Simulation summary

Within HSE12s, the (100) face of Ti3Al (#139) (3.9 Å slab) is found to have a density of states within about 0.2 eV of the Fermi level of 0.986 states/eV per atom.